Simulation summary

crystal & symmetry & system & experiment & method & remark & result \\
\hline
ordered Hf$_{0.25}$Zr$_{0.75}$S$_2$ & P2/m, monoclinic & - & - & r2SCAN+D3(BJ) & - & formation energy -1.9 eV per atom \\
Rb$_2$SrSn$_2$Se$_4$(100) surface & C2/m, monoclinic & 7.9 Å film & - & LDA & - & electron affinity 3.5 eV \\
Ba$_2$AgCu & R3m, rhombohedral & neutral missing silver atom, 28-atom cell, from the pure elements & - & PET-OMAD-S (machine-learned potential) & - & formation energy 0.9 eV \\
RaSrCdSb$_2$ & Cmc2$_1$, orthorhombic & - & - & PBEsol & - & mean electron effective mass 0.25 electron masses \\
La$_3$RhNi$_2$Sn$_3$(10$\bar{1}$0) surface & P$\bar{6}$2m, hexagonal & 12.8 Å film & - & BEEF-vdW & - & work function 3.0 eV \\
Ba$_2$Au$_3$ & Cmcm, orthorhombic & - & - & PET-OMAD-S (machine-learned potential) & - & formation energy -0.6 eV per atom \\
NiAgCu4Al2 & R3m & neutral Al-on-Ag antisite, 32-atom cell & - & rev-vdW-DF2 & - & density of states within about 0.4 eV of the Fermi level 0.310 states/eV per atom \\
SrGeP2O8 & C2/c & neutral P vacancy, 48-atom cell, from the pure elements & - & r2SCAN & - & formation energy 12.7 eV \\
Ti$_8$C$_4$N & R$\bar{3}$m, rhombohedral & manganese at the titanium position (4-fold site), 1 in 16 & - & PBEsol & - & density of states within about 0.4 eV of the Fermi level 0.524 states/eV per atom; spin polarisation near the Fermi level 4.27 %; net spin moment of the cell 1.26 μB; largest spin moment on one atom 1.059 μB \\
IrRhIn$_2$(110) surface & Fm$\bar{3}$m, cubic & 4.5 Å film & - & r2SCAN & - & theoretical band gap 0.0 eV \\
Ca$_3$In$_2$As$_4$ & C2/m, monoclinic & - & - & r2SCAN & - & formation energy -1.0 eV per atom \\
Ni$_3$AgCu$_2$Sn$_2$ & P$\bar{4}$m2, tetragonal & neutral copper antisite on the tin site, 32-atom cell & - & PBEsol & - & density of states within about 0.4 eV of the Fermi level 0.505 states/eV per atom \\
CoAlCl$_6$ & - & 2D form & - & PBEsol & - & electron affinity 5.4 eV \\
cotunnite-type CaH$_2$ & - & - & formation enthalpy -189 kJ/mol (298.15 K) & SCAN & doubtful: it includes the strain energy of another functional's geometry & formation energy -0.7 eV per atom \\
AlN & - & - & - & TPSS & - & hole mass (harmonic mean over directions) 0.670 m_e; median energy of the optical transitions 8.750 eV \\
La2ZnVO6 & R-3 & In substituting for Zn, 1 in 4 & - & r2SCAN & - & lattice constant a 5.628 Å; lattice constant c 13.44 Å; mean distance from the doped site to its 6 nearest neighbours 2.126 Å; change in volume per atom 2.129 % \\